Calculated properties

DFT-PBE run on strontium hafnium titanium oxide Sr3HfTi2O9 in #123, [100]–[001] shear strain: +4.5% finished: shear component of the stress tensor = 4.307 GPa